Simulation summary

We ran r²SCAN+SOC on a two-dimensional structure of WTe2 and found that its density of states N(E) averaged over approximately EF ± 0.4 eV is 0.183 states/eV per atom.
We ran HSE03 on the tetragonal ZrTiO4(100) surface (space group I-4m2, #119) (3.9 Å thin film) and found that its E_vac − E_CBM is 3.1 eV.